Calculated properties

Within r2SCAN shifted to the HSE06 gap, Sn₂PaLi₃Se₆ (space group C2/m, monoclinic) is found to have a long-wavelength index of refraction of 2.89, a high-frequency dielectric constant of 8.36, a real refractive index (589 nm) of 3.41, a zero-frequency electronic birefringence Δn(0) of 0.308, a birefringence value (Δn) at λ = 589 nm of 0.590 and a direct-transition absorption onset at α = 1 × 10⁴ cm⁻¹ of 2.02 eV.
BiAg₂LaS₄ (space group P2/m, monoclinic) was studied in r2SCAN shifted to the HSE06 gap, where its long-wavelength index of refraction equals 3.10, its high-frequency dielectric constant equals 9.59, its real refractive index (589 nm) equals 3.63, its zero-frequency electronic birefringence Δn(0) equals 0.232, its birefringence value (Δn) at λ = 589 nm equals 0.351 and its direct-transition absorption onset at α = 1 × 10⁴ cm⁻¹ equals 2.18 eV.
Within r2SCAN shifted to the HSE06 gap, IrSi₃As₂ (space group P1, triclinic) is found to have a long-wavelength index of refraction of 3.89, a high-frequency dielectric constant of 15.1, a real refractive index (589 nm) of 4.46, a zero-frequency electronic birefringence Δn(0) of 0.221, a birefringence value (Δn) at λ = 589 nm of 0.088 and a direct-transition absorption onset at α = 1 × 10⁴ cm⁻¹ of 1.58 eV.
Within r2SCAN+rVV10 shifted to the HSE06 gap, C₁₃H₁₂N₄O (space group P2₁, monoclinic) is found to have a long-wavelength index of refraction of 1.77, a high-frequency dielectric constant of 3.13, a real refractive index (589 nm) of 1.81, a zero-frequency electronic birefringence Δn(0) of 0.195, a birefringence value (Δn) at λ = 589 nm of 0.214 and a ν_d of 23.
Ni₂Fe₃NbP₆O₂₄ (space group R3, rhombohedral) was studied in r2SCAN+U shifted to the HSE06 gap, where its long-wavelength index of refraction equals 1.81, its high-frequency dielectric constant equals 3.26, its real refractive index (589 nm) equals 1.85, its zero-frequency electronic birefringence Δn(0) equals 0.015, its birefringence value (Δn) at λ = 589 nm equals 0.011 and its ν_d equals 24.
Within r2SCAN shifted to the HSE06 gap, Cs2TiW3O12 (space group R-3m) is found to have a long-wavelength index of refraction of 2.23, a high-frequency dielectric constant of 4.99, a real refractive index (589 nm) of 2.34, a zero-frequency electronic birefringence Δn(0) of 0.093, a birefringence value (Δn) at λ = 589 nm of 0.106 and a ν_d of 16.
CoZnCs₂O₄ (space group Fddd, orthorhombic) was studied in r2SCAN+U shifted to the HSE06 gap, where its long-wavelength index of refraction equals 1.83, its high-frequency dielectric constant equals 3.35, its real refractive index (589 nm) equals 1.91, its zero-frequency electronic birefringence Δn(0) equals 0.203, its birefringence value (Δn) at λ = 589 nm equals 0.264 and its ν_d equals 11.
Within r2SCAN+rVV10 shifted to the HSE06 gap, ZrZnBa₂Te₅ (space group Cmc2₁, orthorhombic) is found to have a long-wavelength index of refraction of 3.06, a high-frequency dielectric constant of 9.36, a real refractive index (589 nm) of 4.01, a zero-frequency electronic birefringence Δn(0) of 0.285, a birefringence value (Δn) at λ = 589 nm of 0.592 and a direct-transition absorption onset at α = 1 × 10⁴ cm⁻¹ of 0.96 eV.
BaCoPO₄F (space group P2₁2₁2₁, orthorhombic) was studied in r2SCAN+U shifted to the HSE06 gap, where its long-wavelength index of refraction equals 1.70, its high-frequency dielectric constant equals 2.89, its real refractive index (589 nm) equals 1.72, its zero-frequency electronic birefringence Δn(0) equals 0.011, its birefringence value (Δn) at λ = 589 nm equals 0.011 and its ν_d equals 62.
ReO2F3 (space group P21/c) was studied in r2SCAN+rVV10 shifted to the HSE06 gap, where its long-wavelength index of refraction equals 1.88, its high-frequency dielectric constant equals 3.52, its real refractive index (589 nm) equals 1.92, its zero-frequency electronic birefringence Δn(0) equals 0.212, its birefringence value (Δn) at λ = 589 nm equals 0.235 and its ν_d equals 30.
HgC₄N₂H₄Cl₂ (space group C2/m, monoclinic) was studied in r2SCAN+rVV10 shifted to the HSE06 gap, where its long-wavelength index of refraction equals 1.88, its high-frequency dielectric constant equals 3.53, its real refractive index (589 nm) equals 1.93, its zero-frequency electronic birefringence Δn(0) equals 0.236, its birefringence value (Δn) at λ = 589 nm equals 0.266 and its ν_d equals 23.
Within r2SCAN+rVV10 shifted to the HSE06 gap, spinel MgY₂Te₄ is found to have a long-wavelength index of refraction of 2.64, a high-frequency dielectric constant of 6.96, a real refractive index (589 nm) of 3.03, a direct-transition absorption onset at α = 1 × 10⁴ cm⁻¹ of 2.26 eV, a calculated E_onset − E_g of 0.96 eV and a direct-transition absorption onset at α = 10 × 10⁴ cm⁻¹ of 2.78 eV.
BeZnTe₂ (space group P3m1, trigonal) was studied in r2SCAN+rVV10 shifted to the HSE06 gap, where its long-wavelength index of refraction equals 2.66, its high-frequency dielectric constant equals 7.05, its real refractive index (589 nm) equals 2.84, its zero-frequency electronic birefringence Δn(0) equals 0.062, its birefringence value (Δn) at λ = 589 nm equals 0.078 and its direct-transition absorption onset at α = 1 × 10⁴ cm⁻¹ equals 3.00 eV.
CsAsSe2 (space group Pbca) was studied in r2SCAN+rVV10 shifted to the HSE06 gap, where its long-wavelength index of refraction equals 2.42, its high-frequency dielectric constant equals 5.84, its real refractive index (589 nm) equals 2.74, its zero-frequency electronic birefringence Δn(0) equals 0.212, its birefringence value (Δn) at λ = 589 nm equals 0.194 and its direct-transition absorption onset at α = 1 × 10⁴ cm⁻¹ equals 2.21 eV.
Within r2SCAN+U shifted to the HSE06 gap, TlUCl4 (space group C2/c) is found to have a long-wavelength index of refraction of 2.68, a high-frequency dielectric constant of 7.21, a zero-frequency electronic birefringence Δn(0) of 1.846, a birefringence value (Δn) at λ = 589 nm of 0.995, a direct-transition absorption onset at α = 1 × 10⁴ cm⁻¹ of 0.84 eV and a calculated E_onset − E_g of 0.01 eV.
Within r2SCAN+U shifted to the HSE06 gap, CoZnNa₂F₇ (space group Imma, orthorhombic) is found to have a long-wavelength index of refraction of 1.50, a high-frequency dielectric constant of 2.24, a real refractive index (589 nm) of 1.53, a zero-frequency electronic birefringence Δn(0) of 0.017, a birefringence value (Δn) at λ = 589 nm of 0.025 and a ν_d of 21.
Within r2SCAN+rVV10 shifted to the HSE06 gap, Cs2OsCl4F2 (space group I4/mmm) is found to have a long-wavelength index of refraction of 1.74, a high-frequency dielectric constant of 3.02, a real refractive index (589 nm) of 1.77, a zero-frequency electronic birefringence Δn(0) of 0.097, a birefringence value (Δn) at λ = 589 nm of 0.109 and a direct-transition absorption onset at α = 1 × 10⁴ cm⁻¹ of 3.24 eV.
KBa2Cr2F11 (space group I4/mmm) was studied in r2SCAN+U shifted to the HSE06 gap, where its long-wavelength index of refraction equals 1.48, its high-frequency dielectric constant equals 2.20, its real refractive index (589 nm) equals 1.49, its zero-frequency electronic birefringence Δn(0) equals 0.006, its birefringence value (Δn) at λ = 589 nm equals 0.006 and its ν_d equals 78.
Within r2SCAN+U shifted to the HSE06 gap, MnZnBi₂O₆ (space group R3, rhombohedral) is found to have a long-wavelength index of refraction of 2.56, a high-frequency dielectric constant of 6.55, a real refractive index (589 nm) of 2.73, a zero-frequency electronic birefringence Δn(0) of 0.064, a birefringence value (Δn) at λ = 589 nm of 0.088 and a direct-transition absorption onset at α = 1 × 10⁴ cm⁻¹ of 2.76 eV.
ScTiV2O6 (space group R3) was studied in r2SCAN+U shifted to the HSE06 gap, where its long-wavelength index of refraction equals 2.70, its high-frequency dielectric constant equals 7.31, its real refractive index (589 nm) equals 3.22, its zero-frequency electronic birefringence Δn(0) equals 0.173, its birefringence value (Δn) at λ = 589 nm equals 0.812 and its direct-transition absorption onset at α = 1 × 10⁴ cm⁻¹ equals 1.47 eV.
Within r2SCAN+rVV10 shifted to the HSE06 gap, MnCaBaSe₃ (space group Cmcm, orthorhombic) is found to have a long-wavelength index of refraction of 2.32, a high-frequency dielectric constant of 5.37, a real refractive index (589 nm) of 2.45, a zero-frequency electronic birefringence Δn(0) of 0.041, a birefringence value (Δn) at λ = 589 nm of 0.058 and a direct-transition absorption onset at α = 1 × 10⁴ cm⁻¹ of 3.24 eV.
Np₃TlNa₂Te₆ (space group C2/m, monoclinic) was studied in r2SCAN+rVV10 shifted to the HSE06 gap, where its long-wavelength index of refraction equals 2.83, its high-frequency dielectric constant equals 8.03, its real refractive index (589 nm) equals 3.57, its zero-frequency electronic birefringence Δn(0) equals 0.323, its birefringence value (Δn) at λ = 589 nm equals 1.129 and its direct-transition absorption onset at α = 1 × 10⁴ cm⁻¹ equals 1.51 eV.
Within r2SCAN shifted to the HSE06 gap, AlAgP₂S₆ (space group Fdd2, orthorhombic) is found to have a long-wavelength index of refraction of 2.32, a high-frequency dielectric constant of 5.40, a real refractive index (589 nm) of 2.43, a zero-frequency electronic birefringence Δn(0) of 0.198, a birefringence value (Δn) at λ = 589 nm of 0.235 and a ν_d of 17.
RbGaZrBr6 (space group P-31c) was studied in r2SCAN+rVV10 shifted to the HSE06 gap, where its long-wavelength index of refraction equals 2.00, its high-frequency dielectric constant equals 4.00, its real refractive index (589 nm) equals 2.18, its zero-frequency electronic birefringence Δn(0) equals 0.161, its birefringence value (Δn) at λ = 589 nm equals 0.308 and its ν_d equals 4.7.